Formula & Space group & Case & Theory & Result \\
\hline
hexagonal Mn2N & P63/mmc & +3.6% equibiaxial strain in (0001) & HSE12s & D(E) averaged from about 0.2 eV below to about 0.2 eV above EF 0.288 states/eV per atom; energy difference ΔE with respect to the unstrained lattice 33.62 meV atom⁻¹; direction-averaged in-plane stress σip (positive for tension) 15.47 GPa \\
D022 Ni3W & - & at 5 GPa & optB86b-vdW & D(E) averaged from about 0.2 eV below to about 0.2 eV above EF 0.685 states/eV per atom; mean carrier speed at the Fermi energy 3.146 10⁵ m/s \\
monoclinic Cu2Pd & C2/m & -1.2% strain applied along the [100] axis & r2SCAN+D3(BJ)-ATM & D(E) averaged from about 0.2 eV below to about 0.2 eV above EF 0.297 states/eV per atom; energy difference ΔE with respect to the unstrained lattice 0.385 meV atom⁻¹; uniaxial normal stress (compression negative) -0.940 GPa \\
rhombohedral C5Mo2Si3 & R3m & -1% strain applied along the [0001] axis & vdW-DF3-opt1 & D(E) averaged from about 0.2 eV below to about 0.2 eV above EF 0.340 states/eV per atom; energy difference ΔE with respect to the unstrained lattice 1.540 meV atom⁻¹; uniaxial normal stress (compression negative) -4.178 GPa \\